compound	symmetry	case	theory	result
rhodium metal (Rh)	No. 225	ruthenium impurity atom on the (111) facet, Ru substituting for an edge Rh atom of the close-packed B-type step (triangular microfacet) on unreconstructed vicinal (332), terrace width 12.3 Å, one Ru per 8.0 Å of step	PBEsol	height above the unrelaxed step edge -0.15 Å; offset from the unrelaxed step edge towards the lower terrace -0.15 Å; shortest Ru-Rh distance 2.49 Å
ruthenium (Ru)	No. 194	tungsten impurity atom on the (0001) facet, (01-19) vicinal slab, no reconstruction, alternating A/B steps, avg. terrace width 10.5 Å, step type: B (close-packed, triangular microfacet), coverage: 1 W per 8.1 Å of step, configuration: step-attached adatom	PBEsol	height above the unrelaxed step edge -0.28 Å; offset from the unrelaxed step edge towards the lower terrace 2.24 Å; shortest W-Ru distance 2.42 Å
nickel monoaluminide (NiAl)	No. 221	O atom adsorption on the (110) surface, unreconstructed vicinal (5 4 -1) surface, steps along [1-11], 10.5 Å terraces, one O per 9.9 Å of step, O at the step bonded to 1 step-edge Al, 1 step-foot Al and 1 step-edge Ni	PBEsol	height above the unrelaxed step edge 0.14 Å; offset from the unrelaxed step edge towards the lower terrace 1.02 Å; shortest O-Al distance 1.78 Å
TiN	Fm-3m	adsorbed atomic N on the (100) surface, unreconstructed, with the step along [010], on the vicinal (501) surface with terraces 10.5 Å wide, one N per 8.4 Å of step, with N at the step, bonded to 1 N of the step's foot, 1 Ti of the step's foot and 1 Ti of the terrace	PBEsol	height above the unrelaxed step edge -0.92 Å; offset from the unrelaxed step edge towards the lower terrace 2.72 Å; shortest N-N distance 1.38 Å